DFT results

The N(O)–H(i) pair in hexagonal germanium oxide (charge 0, atom: N with 1 H at 1.02 Å and 2 Ge at 1.81 Å, part of the defect) was studied in HSE06 ΔSCF on r2SCAN geometries (remark: such values missed their lab check), where its core-level N 1s binding-energy shift (relative to N on O's site at charge -1) equals 2.73 eV.
An N atom (bonded to H and 2 C) of gaseous diethylamine (HNEt2) (one molecule in free space) was studied in all-electron r2SCAN ΔSCF on r2SCAN+rVV10 geometries, where its core-level N 1s binding-energy shift (relative to N bonded to 3 H in gaseous NH3) equals -1.07 eV.
An N atom (bonded to H and 2 C) of intact adsorbed imidazole on TiO2(001) (anatase, hydroxylated, terminal OH at 4.7 nm⁻²) (coverage 0.78 × 10¹⁴ cm⁻²) was studied in PBEsol ΔSCF on r2SCAN+rVV10 geometries (remark: not checked against measurements; the real surface's full reconstruction is left out), where its core-level N 1s binding-energy shift (relative to N bonded to H and 2 C in gaseous imidazole) equals 0.28 eV.
Within HSE06 ΔSCF on r2SCAN+rVV10 geometries, an N atom (bonded to 2 C and Hf; one of 2 alike) of intact adsorbed Hf(NMe2)4 on clean β-Si3N4(10-10) surface (coverage 0.76 × 10¹⁴ cm⁻²) (remark: not checked against measurements; at best metastable, as a reacted form is lower; a bond of the surface opens) is found to have a core-level N 1s binding-energy shift (relative to N bonded to 2 C and Hf in gaseous Hf(NMe2)4) of 1.56 eV.
Within PBEsol ΔSCF on r2SCAN geometries, Mg on B's site next to Mg on B's site in h-BN [P63/mmc] (at the measured lattice, charge -2, atom: N with 2 B at 1.41 to 1.54 Å and 2 Mg at 1.95 to 2.00 Å, part of the defect) (remark: such values missed their lab check) is found to have a core-level N 1s binding-energy shift (relative to the perfect crystal) of -3.71 eV.
An N atom (bonded to 2 C and Hf; one of 2 alike) of intact adsorbed HfCp(NMe2)3 on Ru(0001)-p(2×2)-O (θ = 1/4, hcp sites) (coverage 0.99 × 10¹⁴ cm⁻²) was studied in RPBE ΔSCF on r2SCAN+rVV10 geometries (remark: not checked against measurements; the hole is probably overscreened in this small cell), where its core-level N 1s binding-energy shift (relative to N bonded to 2 C and Hf in gaseous HfCp(NMe2)3, a mean over 3 such atoms, after adding the adsorbate-free surface's work function) equals -0.06 eV.
Within HSE06 ΔSCF on r2SCAN+rVV10 geometries, an N atom (in NH2; bonded to 2 H, and to In of the surface) of the adsorbed product of the step NH3 → NH2* + H* (NH3 dissociates at a bond to H) on pristine InAs (110) facet (coverage 0.64 × 10¹⁴ cm⁻²) (remark: not checked against measurements; the product may have lower forms) is found to have a core-level N 1s binding-energy shift (relative to N bonded to 3 H in gaseous NH3) of -4.12 eV.
Within HSE06 ΔSCF on r2SCAN geometries, Cd on Ga's site next to O on N's site in wurtzite GaN [P63mc] (charge 0, atom: N with 3 Ga at 1.89 to 1.90 Å and 1 Cd at 2.16 Å, 2.2 Å from the defect) (remark: such values missed their lab check) is found to have a core-level N 1s binding-energy shift (relative to the perfect crystal) of -0.59 eV.
An N atom (in C8H24N4Ta; bonded to 2 C and Ta; N-C 1.45 to 1.46 Å, N-Ta 2.01 Å) of reacted Ta(NMe2)5 (split into C8H24N4Ta (on Al and Ru), C2H5N (on Al and Ru) and H (on Ru)) on pristine RuAl (110) facet (coverage 1.00 × 10¹⁴ cm⁻²) was studied in PBEsol ΔSCF on r2SCAN+rVV10 geometries (remark: not checked against measurements; other products may be lower), where its core-level N 1s binding-energy shift (relative to N bonded to 2 C and Ta in gaseous Ta(NMe2)5, a mean over 5 such atoms, after adding the adsorbate-free surface's work function) equals 0.29 eV.
An N atom (in C5H16NSi, which has no bond to the surface; bonded to H, 2 C and Si) of reacted SiMe3(NMe2) (turned into C5H16NSi (with H from the slab, with no bond to the surface)) on GaAs(100)-(2×2), ending in As dimers with one H each (coverage 0.78 per nm²) was studied in r2SCAN ΔSCF on r2SCAN+rVV10 geometries (remark: not checked against measurements; other products may be lower), where its core-level N 1s binding-energy shift (relative to N bonded to 2 C and Si in gaseous SiMe3(NMe2)) equals 2.37 eV, its initial-state part of the N 1s shift (relative to N bonded to 2 C and Si in gaseous SiMe3(NMe2)) equals 4.08 eV and its final-state (screening) part of the N 1s shift (relative to N bonded to 2 C and Si in gaseous SiMe3(NMe2)) equals -1.71 eV.
Within HSE06 ΔSCF on r2SCAN geometries, the Mg(In)–N(P) pair in cubic indium monophosphide [F-43m] (charge -1, atom: N with 1 Mg at 2.10 Å and 3 In at 2.23 Å, part of the defect) (remark: such values missed their lab check; one k-point can split like atoms by about 0.3 eV) is found to have a core-level N 1s binding-energy shift (relative to N on P's site at charge 0) of -0.58 eV.
An N atom (bonded to N, and to Hf of the surface) of intact adsorbed N2 on fluorinated monoclinic HfO2(001) surface with 7.6 bridging F atoms per nm² (coverage 0.95 × 10¹⁴ cm⁻²) was studied in r2SCAN ΔSCF on r2SCAN+rVV10 geometries (remark: not checked against measurements; one of several forms of this termination; the surface is metastable, as it has a lower form; less sure, as electrons probably drifted into a level that the hole pulls down), where its core-level N 1s binding-energy shift (relative to N bonded to N in gaseous N2) equals -0.86 eV and its final-state (screening) part of the N 1s shift (relative to N bonded to N in gaseous N2) equals -2.33 eV.
Within r2SCAN ΔSCF, the Be(Al)–Zr(Al) pair in w-aluminium nitride (charge 0, atom: N with 1 Be at 1.84 Å, 2 Al at 1.87 Å and 1 Zr at 2.01 Å, 1.8 Å from the defect) (remark: such values missed their lab check) is found to have a core-level N 1s binding-energy shift (relative to the perfect crystal) of -0.41 eV, an initial-state part of the N 1s shift (relative to the perfect crystal) of -0.13 eV and a final-state (screening) part of the N 1s shift (relative to the perfect crystal) of -0.28 eV.
An N atom (in ClH3NSi; bonded to 2 H and Si; accepting an H bond from O, donating an H bond to O) of the adsorbed product of the step O-SiHCl2* + NH3 → O-SiHCl(NH2)* + HCl (earlier: SiHCl3 binds at O-H and loses Cl as HCl) on hydroxylated α-cristobalite SiO2(101) (single silanols, 4.9 OH/nm²) (coverage 0.61 × 10¹⁴ cm⁻²) was studied in PBEsol ΔSCF on r2SCAN+rVV10 geometries (remark: not checked against measurements; the product may have lower forms), where its core-level N 1s binding-energy shift (relative to N bonded to 3 H in gaseous NH3) equals -0.53 eV.
An N atom (in C10H30N5Ta; bonded to 2 C and Ta; one of 3 alike) of reacted Ta(NMe2)5 (split into C8H24N4Ta (on Ga and O) and C2H6N (on Ga)) on pristine surface of amorphous InGaZnO4 (coverage 0.86 × 10¹⁴ cm⁻²) was studied in r2SCAN ΔSCF on r2SCAN+rVV10 geometries (remark: not checked against measurements; one small patch, and a learned potential made the glass; other products may be lower), where its core-level N 1s binding-energy shift (relative to N bonded to 2 C and Ta in gaseous Ta(NMe2)5, a mean over 5 such atoms) equals 0.97 eV, its initial-state part of the N 1s shift (relative to N bonded to 2 C and Ta in gaseous Ta(NMe2)5, a mean over 5 such atoms) equals 1.81 eV and its final-state (screening) part of the N 1s shift (relative to N bonded to 2 C and Ta in gaseous Ta(NMe2)5, a mean over 5 such atoms) equals -0.84 eV.
An N atom (bonded to 2 C and Hf) of intact adsorbed HfCp(NMe2)3 on bare C54-phase TiSi2(001) (coverage 0.64 × 10¹⁴ cm⁻²) was studied in RPBE ΔSCF on r2SCAN+rVV10 geometries (remark: not checked against measurements; the thin slab distorts; the surface is metastable, as it has a lower form; partly dissociated, with a bond stretched by over 18%; at best metastable, as a reacted form is lower; the hole is probably overscreened in this small cell; a charge-transfer final state, so the main line may lie higher), where its core-level N 1s binding-energy shift (relative to N bonded to 2 C and Hf in gaseous HfCp(NMe2)3, a mean over 3 such atoms, after adding the adsorbate-free surface's work function) equals -1.05 eV.
Within PBEsol ΔSCF on HSE06 geometries, an N atom (bonded to 3 Si at 1.70 to 1.85 Å; 1.9 Å from the defect's centre; 3.6 Å into the amorphous Si3N4 from the interface at the N face (000-1) of GaN) at a Si dangling bond (backed by three N) (charge -1; 5.2 Å into the amorphous Si3N4 from the interface at the N face (000-1) of GaN) in a stack of Si3N4 on polar-face GaN (remark: atoms' shifts narrowly missed their lab check; one small model of the interface) is found to have a core-level N 1s binding-energy shift (relative to the same atom without the defect) of -1.25 eV, an initial-state part of the N 1s shift (relative to the same atom without the defect) of -1.04 eV and a final-state (screening) part of the N 1s shift (relative to the same atom without the defect) of -0.21 eV.
An N atom (bonded to 2 H and Si) of gaseous aminotrimethylsilane (SiMe3(NH2)) (one molecule in free space) was studied in all-electron r2SCAN ΔSCF on r2SCAN+rVV10 geometries, where its core-level N 1s binding-energy shift (relative to N bonded to 3 H in gaseous NH3) equals -1.46 eV.
Within PBEsol ΔSCF on r2SCAN geometries, an N atom (bonded to 1 N at 1.40 Å and 3 Ti at 2.01 to 2.07 Å; 2.6 Å from the defect's centre; in the electrode's outer plane) at interstitial O (0.3 Å into the electrode from the electrode's outer plane) in a stack of monoclinic HfO2(010) between TiN(001) electrodes with 7.5 more O per nm² (remark: atoms' shifts narrowly missed their lab check; one small model of the interface; includes a wider rearrangement of the stack; atoms move off their sites) is found to have a core-level N 1s binding-energy shift (relative to the same atom without the defect) of 1.39 eV, an initial-state part of the N 1s shift (relative to the same atom without the defect) of 0.92 eV and a final-state (screening) part of the N 1s shift (relative to the same atom without the defect) of 0.47 eV.
An N atom (in C12H29N3Ta; bonded to C and Ta, and to Ti of the surface) of the adsorbed product of the step Ta(NtBu)(NEt2)3 → Ta(NtBu)(NEt2)2* + NEt2* on pristine TiN (100) facet (coverage 0.86 × 10¹⁴ cm⁻²) was studied in RPBE ΔSCF on r2SCAN+rVV10 geometries (remark: not checked against measurements; the product may have lower forms; the hole is probably overscreened in this small cell), where its core-level N 1s binding-energy shift (relative to N bonded to C and Ta in gaseous Ta(NtBu)(NEt2)3, after adding the adsorbate-free surface's work function) equals -1.41 eV.
An N atom (in C8H24N4Ta; bonded to 2 C and Ta, and to Ir of the surface; one of 2 alike) of the adsorbed product of the step Ta(NMe2)5 → Ta(NMe2)4* + NMe2* on clean Ir(111) (coverage 0.98 × 10¹⁴ cm⁻²) was studied in RPBE ΔSCF on r2SCAN+rVV10 geometries (remark: not checked against measurements; the product may have lower forms), where its core-level N 1s binding-energy shift (relative to N bonded to 2 C and Ta in gaseous Ta(NMe2)5, a mean over 5 such atoms, after adding the adsorbate-free surface's work function) equals 0.81 eV.
An N atom (in C4H13N2Si; bonded to 2 C and Si; one of 2 alike) of the adsorbed product of the step Ge-H* + SiH(NMe2)3 → Ge-SiH(NMe2)2* + HNMe2 on (2×1)-reconstructed Ge(100) surface with each dimer atom capped by one H (coverage 0.78 × 10¹⁴ cm⁻²) was studied in r2SCAN ΔSCF on r2SCAN+rVV10 geometries (remark: not checked against measurements; the product may have lower forms), where its core-level N 1s binding-energy shift (relative to N bonded to 2 C and Si in gaseous SiH(NMe2)3) equals -0.87 eV, its initial-state part of the N 1s shift (relative to N bonded to 2 C and Si in gaseous SiH(NMe2)3) equals 0.78 eV and its final-state (screening) part of the N 1s shift (relative to N bonded to 2 C and Si in gaseous SiH(NMe2)3) equals -1.65 eV.
An N atom (bonded to 2 N, and to Zr of the surface) of intact adsorbed benzotriazole on ZrO2(-111) (monoclinic, hydroxylated, bridging OH at 4.5 nm⁻²) (coverage 0.75 × 10¹⁴ cm⁻²) was studied in HSE06 ΔSCF on r2SCAN+rVV10 geometries (remark: not checked against measurements; at best metastable, as a reacted form is lower; a bond of the surface opens), where its core-level N 1s binding-energy shift (relative to N bonded to 2 N in gaseous benzotriazole) equals -0.55 eV.
An N atom (in a molecule with no bond to the surface; bonded to 2 C and Si; accepting an H bond from O) of intact adsorbed trimethyl(pyrrolidino)silane on hydroxylated α-Al2O3(0001) surface with 15.3 bridging OH groups per nm² (coverage 0.73 × 10¹⁴ cm⁻²) was studied in PBEsol ΔSCF on r2SCAN+rVV10 geometries (remark: not checked against measurements), where its core-level N 1s binding-energy shift (relative to N bonded to 2 C and Si in gaseous SiMe3(NC4H8)) equals -0.57 eV.
Within r2SCAN ΔSCF on r2SCAN+rVV10 geometries, an N atom (in C4H12NSi; bonded to 2 C and Si, and to Ga of the surface) of reacted SiMe2(NMe2)2 (split into C4H12NSi (on Ga and O) and C2H6N (on Ga)) on clean β-Ga2O3(010) surface (coverage 0.73 × 10¹⁴ cm⁻²) (remark: not checked against measurements; the surface is metastable, as it has a lower form; other products may be lower) is found to have a core-level N 1s binding-energy shift (relative to N bonded to 2 C and Si in gaseous SiMe2(NMe2)2) of 1.76 eV, an initial-state part of the N 1s shift (relative to N bonded to 2 C and Si in gaseous SiMe2(NMe2)2) of 3.18 eV and a final-state (screening) part of the N 1s shift (relative to N bonded to 2 C and Si in gaseous SiMe2(NMe2)2) of -1.42 eV.
An N atom (bonded to 1 H at 1.03 Å and 3 Si at 1.79 to 1.90 Å; bonded to the added H; 0.5 Å into the amorphous Si4O5N2 from the interface) at a regular Si-Si bond with added 2 H (charge +2; 0.6 Å into the Si from the interface) in a stack of Si4O5N2 on Si(001) was studied in HSE06 ΔSCF (remark: atoms' shifts narrowly missed their lab check; one small model of the interface), where its core-level N 1s binding-energy shift (relative to the same atom without the defect) equals 2.95 eV.
Within PBEsol ΔSCF on HSE06 geometries, an N atom (bonded to 4 Ga at 1.93 to 1.97 Å; 2.3 Å from the defect's centre; 3.8 Å into the Al0.25Ga0.75N from the interface at the metal face (0001) of Al0.25Ga0.75N) at interstitial H (charge -1; 5.1 Å into the Al0.25Ga0.75N from the interface at the metal face (0001) of Al0.25Ga0.75N) in a stack of Si3N4 on the polar faces of Al0.25Ga0.75N (remark: atoms' shifts narrowly missed their lab check; one small model of the interface) is found to have a core-level N 1s binding-energy shift (relative to the same atom without the defect) of -0.53 eV, an initial-state part of the N 1s shift (relative to the same atom without the defect) of -0.49 eV and a final-state (screening) part of the N 1s shift (relative to the same atom without the defect) of -0.04 eV.
An N atom (bonded to 1 Si at 1.68 Å and 3 Ga at 2.05 to 2.07 Å; bonded to the added Si; 1.4 Å into the GaN from the interface at the Ga face (0001) of GaN) at a Ga dangling bond (backed by three N) with Si in place of the Ga (charge +2; 1.3 Å into the GaN from the interface at the Ga face (0001) of GaN) in a stack of SiO2 on polar-face GaN was studied in r2SCAN ΔSCF on HSE06 geometries (remark: atoms' shifts narrowly missed their lab check; one small model of the interface), where its core-level N 1s binding-energy shift (relative to the same atom without the defect) equals 1.85 eV.
An N atom (bonded to 4 Ga at 1.88 to 1.99 Å; 2.7 Å from the defect's centre; 4.3 Å into the GaN from the interface at the Ga face (0001) of GaN) at interstitial H (charge +1; 2.4 Å into the GaN from the interface at the Ga face (0001) of GaN) in a stack of pseudomorphic Al0.25Ga0.75N layer on a GaN(0001) substrate was studied in r2SCAN ΔSCF on HSE06 geometries (remark: atoms' shifts narrowly missed their lab check; one small model of the interface; the alloy is an ordered stand-in), where its core-level N 1s binding-energy shift (relative to the mean line inside the GaN without the defect) equals 0.58 eV.
Within PBEsol ΔSCF on r2SCAN+rVV10 geometries, an N atom (in C8H24N4Ta; bonded to 2 C and Ta; one of 3 alike) of reacted Ta(NMe2)5 (split into C8H24N4Ta (on Co and Si) and C2H6N (on Si)) on clean Si-Co-Si trilayer-terminated CoSi2(111) (coverage 0.91 × 10¹⁴ cm⁻²) (remark: not checked against measurements; other products may be lower) is found to have a core-level N 1s binding-energy shift (relative to N bonded to 2 C and Ta in gaseous Ta(NMe2)5, a mean over 5 such atoms, after adding the adsorbate-free surface's work function) of 0.36 eV.
Within PBEsol ΔSCF on r2SCAN+rVV10 geometries, an N atom (in C5H16NSi2; bonded to H and 2 Si, and to Co of the surface) of reacted SiMe3(NHSiMe3) (split into C5H16NSi2 (on Co) and CH3 (on Co)) on clean Co(0001) (coverage 0.68 × 10¹⁴ cm⁻²) (remark: not checked against measurements; other products may be lower) is found to have a core-level N 1s binding-energy shift (relative to N bonded to H and 2 Si in gaseous SiMe3(NHSiMe3), after adding the adsorbate-free surface's work function) of -0.17 eV.
Within PBEsol ΔSCF on r2SCAN+rVV10 geometries, an N atom (in C4H10NSi; bonded to 2 C and Si) of reacted SiMe2(NMe2)2 (split into C4H10NSi (on Ti), 2 × H (on Ti) and C2H6N (on Ti)) on clean Ti(0001) (coverage 0.84 × 10¹⁴ cm⁻²) (remark: not checked against measurements; other products may be lower; the hole is probably overscreened in this small cell) is found to have a core-level N 1s binding-energy shift (relative to N bonded to 2 C and Si in gaseous SiMe2(NMe2)2, after adding the adsorbate-free surface's work function) of -0.31 eV.